Simulation summary

* monoclinic NaH2PO3Te (space group Cm): MACE-MPA-0 (machine-learned potential) (remark: doubtful: it relaxed to a cell whose proportions differ from the given one's by over 8%) lowest optical phonon frequency at Γ (imaginary shown as negative) 67.93 cm-1
* CdZnSSe (space group P3m1), at 2 GPa: PBE lowest optical phonon frequency at Γ (imaginary shown as negative) 31.17 cm-1
* monoclinic Hf3Si3N8 (space group C2): PET-OMat-S (machine-learned potential) lowest optical phonon frequency at Γ (imaginary shown as negative) 51.07 cm-1
* tetragonal ZrWSe8 (space group P422): PET-OMat-S (machine-learned potential) lowest optical phonon frequency at Γ (imaginary shown as negative) 95.33 cm-1
* cubic AlPt3 (space group Pm-3m), keeping the FePt3 lattice: PBEsol lowest optical phonon frequency at Γ (imaginary shown as negative) 107.6 cm-1
* Pb3Si3N8 (space group P-6): PET-OMat-S (machine-learned potential) lowest optical phonon frequency at Γ (imaginary shown as negative) -156.5 cm-1
* In2TeSe, 2D sheet: PBE lowest optical phonon frequency at Γ (imaginary shown as negative) 33.33 cm-1
* L10 TiGa (space group P4/mmm), +1.2% (001) biaxial strain: PET-MAD-S 1.6 (machine-learned potential) lowest optical phonon frequency at Γ (imaginary shown as negative) 198.4 cm-1